According to PBE0, BiSb (R3m) has a calculated band gap E<sub>g</sub> of 0.65 eV.